DFT (r2SCAN) gives Y on Si's site in 3C-SiC (space group F-43m) (charge +1, 2 unpaired electrons) an Y displacement from the ideal lattice site of 0.16 angstrom.